{"formula": "Ba2InSn2", "sg": "C2/m, no. 12", "xc": "DFT (r2SCAN)", "plasma frequency [eV]": 1.21, "rms Fermi velocity [×10⁵ m/s]": 3.50, "resistivity times mean free path [×10⁻¹⁶ Ω m²]": 126, "lowest plasma frequency [eV]": 0.93, "highest plasma frequency [eV]": 1.53, "resistivity times mean free path along best axis [×10⁻¹⁶ Ω m²]": 88.9}
{"formula": "WH", "sg": "P63/mmc, no. 194", "xc": "DFT (r2SCAN)", "plasma frequency [eV]": 5.16, "rms Fermi velocity [×10⁵ m/s]": 5.54, "resistivity times mean free path [×10⁻¹⁶ Ω m²]": 10.6, "lowest plasma frequency [eV]": 3.64, "highest plasma frequency [eV]": 7.31, "resistivity times mean free path along best axis [×10⁻¹⁶ Ω m²]": 5.60}
{"formula": "CaCuGa", "sg": "Imm2, no. 44", "xc": "DFT (r2SCAN)", "plasma frequency [eV]": 3.89, "rms Fermi velocity [×10⁵ m/s]": 4.65, "resistivity times mean free path [×10⁻¹⁶ Ω m²]": 17.0, "lowest plasma frequency [eV]": 3.01, "highest plasma frequency [eV]": 4.49, "resistivity times mean free path along best axis [×10⁻¹⁶ Ω m²]": 14.2}
{"formula": "TaRh2Zn", "sg": "I4/mmm, no. 139", "xc": "DFT (r2SCAN)", "plasma frequency [eV]": 4.98, "rms Fermi velocity [×10⁵ m/s]": 6.95, "resistivity times mean free path [×10⁻¹⁶ Ω m²]": 14.0, "lowest plasma frequency [eV]": 2.52, "highest plasma frequency [eV]": 7.86, "resistivity times mean free path along best axis [×10⁻¹⁶ Ω m²]": 5.68}
{"formula": "Hf4AlAs", "sg": "I422, no. 97", "xc": "DFT (r2SCAN)", "plasma frequency [eV]": 2.88, "rms Fermi velocity [×10⁵ m/s]": 4.38, "resistivity times mean free path [×10⁻¹⁶ Ω m²]": 27.1, "lowest plasma frequency [eV]": 2.54, "highest plasma frequency [eV]": 3.47, "resistivity times mean free path along best axis [×10⁻¹⁶ Ω m²]": 18.5}
{"formula": "La2Ni15Ag2", "sg": "R-3m, no. 166", "xc": "DFT (r2SCAN)", "plasma frequency [eV]": 2.83, "rms Fermi velocity [×10⁵ m/s]": 1.86, "resistivity times mean free path [×10⁻¹⁶ Ω m²]": 16.4, "lowest plasma frequency [eV]": 2.81, "highest plasma frequency [eV]": 2.88, "resistivity times mean free path along best axis [×10⁻¹⁶ Ω m²]": 15.4}
{"formula": "TiRhPdCu", "sg": "Pmmm, no. 47", "xc": "DFT (r2SCAN)", "plasma frequency [eV]": 2.74, "rms Fermi velocity [×10⁵ m/s]": 4.57, "resistivity times mean free path [×10⁻¹⁶ Ω m²]": 33.7, "lowest plasma frequency [eV]": 2.43, "highest plasma frequency [eV]": 3.08, "resistivity times mean free path along best axis [×10⁻¹⁶ Ω m²]": 28.4}
{"formula": "GaZrSe", "sg": "I4/mmm, no. 139", "xc": "DFT (r2SCAN)", "plasma frequency [eV]": 4.52, "rms Fermi velocity [×10⁵ m/s]": 6.22, "resistivity times mean free path [×10⁻¹⁶ Ω m²]": 16.6, "lowest plasma frequency [eV]": 2.39, "highest plasma frequency [eV]": 5.28, "resistivity times mean free path along best axis [×10⁻¹⁶ Ω m²]": 12.9}